First-principles data

| Formula | Space group | Case | Method | Remark | Result |
|---|---|---|---|---|---|
| InGaZnO4 (R3m) with [Hf_Zn] = 4.9×10²⁰ cm⁻³ (4% of all Zn sites) | - | Ga and Zn ordered into separate layers, periodic impurities in the neutral charge state, lattice vectors from r2SCAN before doping, SOC off | DFT-r2SCAN | not checked against measurements | VBM energy of the doped crystal relative to the pristine VBM, after alignment at the host cores -0.025 eV; unfolded spectral weight of the valence band maximum 84 %; Hf contribution to the valence band maximum 0.1 %; conduction-band shift ΔE_c relative to the undoped crystal, aligned at the host cores -0.033 eV; unfolded weight at the conduction band edge E_c 99 %; Hf character at the bottom of the conduction band 0.4 % |
| cubic InP | F-43m | Sn–vacancy complex (Sn_In–Va_In), charge -2, atom: P with 1 Sn at 2.49 Å and 2 In at 2.56 Å, 2.3 Å from the defect | HSE06 ΔSCF on r²SCAN geometries | such values missed their lab check, which had only other elements; one k-point can split like atoms by about 0.3 eV | ΔE_B(P 2p) relative to the perfect crystal -0.58 eV |
| amorphous SiO2 surface with 4.1 OH nm⁻² | - | etch step (*O)3Si(OH) + HF(g) + H2O(g) → (*O)2SiF(OH) + *OH + H2O(g) (HF breaking the Si-O back bond, with H2O as the proton's relay), four-coordinate silicon site, initial bond distances to oxygen 1.60, 1.63, 1.64 and 1.64 Å, 1.45 nm² cell | ωB97M-V//r²SCAN+rVV10 | r2SCAN+rVV10 missed its lab check on barriers; a higher saddle may lie on the way; one patch of a glass that a learned potential made; one site of one small amorphous model; the surface is metastable, as it has a lower form | barrier height measured from the adsorbed state 1.00 eV; saddle-point energy relative to the separated reactants -0.22 eV; E_TS − E_products(ads) 0.42 eV |
| non-crystalline Ga-Zn oxide of metal composition Ga:Zn = 1:5 | - | Zn atom (bonded to 4 O at 1.90 to 2.03 Å), pristine structure from quench run 5 | HSE06 on r²SCAN geometries | such values missed their lab check; a learned potential made the glass; the sign means little, as η is near 1 | electric quadrupole interaction constant C_Q(⁶⁷Zn) -18.1 MHz |
| reaction O2* → 2 O* on Ru(10-15) precovered with 2.2 tmm per nm² | - | 1.35 nm² cell, tmm: trimethylenemethane | r²SCAN+rVV10//rev-vdW-DF2 | the same calculation in rev-vdW-DF2 missed its lab check on clean surfaces' barriers; the layer rearranges into a lower form than its reference; counts from the reactant's rearranged layer; the search may have missed a lower arrangement of the layer; no saddle was found on the path | energy of the highest point on the proposed reaction path with respect to the isolated adsorbed products 3.86 eV |
| β-Si3N4(0001) covered with NH2 (6.0 nm⁻²) and NH (6.0 nm⁻²) | - | loss peak (mostly the N-H stretch of hydrogen-bonded NH2 bonded to Si) in the infrared difference spectrum (after less before, reacting groups only, field normal to the surface, 20 cm-1 line width) of the step N-HfCl(NH2)2* + NH3 → N-Hf(NH2)3* + HCl (earlier: HfCl4 binds at N-H and loses Cl as HCl, then NH3 replaces the grafted group's Cl with NH2, releasing HCl (twice)), cell area 1.5 nm² | r²SCAN+rVV10 | not checked against measurements; the product may have lower forms | lost infrared intensity, normalised to one cell and quoted for a single line of matching height 24 km/mol |
| Mg-Sn co-doped h-BN-like AlN (25% Mg, 25% Sn of cation sites), constrained to be planar | - | zero stress, one Al24Mg12Sn12N48 special quasirandom structure (SQS) | DFT-PBEsol | not checked against measurements | a-axis lattice constant 3.470 Å; c lattice parameter 4.398 Å |
| monoclinic HfO2 | P21/c | H–O complex (H_i–O_i), N↑ − N↓ equivalent to 1 μB at q = +2 and 0 μB at q = +1, higher-lying local minimum at q = +1 | DD-r²SCAN | the pair isn't bound at some charges; one vibration describes it poorly; one charge is only metastable; such values missed their lab check | effective harmonic phonon energy of the q = +2 potential energy curve in the +2/+1 configuration coordinate diagram 25 meV; dimensionless Huang–Rhys coupling constant S for the defect relaxing in charge state +1 from its charge +2 geometry 52; effective harmonic phonon energy of the q = +1 potential energy curve in the +2/+1 configuration coordinate diagram 30 meV; full width at half maximum of the emission band at 0 K for electron capture at charge +2 0.40 eV |